Calculated properties

DFT (r2SCAN) predicts that Cl on O's site next to Cl on O's site in Cu2O [Pn-3m] (charge -2) (remark: such values missed their lab check, which had only other elements) has an initial-state Cu 2p binding-energy shift from the perfect crystal (one atom 4.8 Å from the defect's centre, the higher in value of 2 sorts there) of -1.02 eV.